DFT results

We ran r²SCAN on SrMg$_{9}$Cu$_{3}$ (C2/m) and found that its interband ε2 (3 eV) is 6.1 and its interband ε2 (5 eV) is 1.8.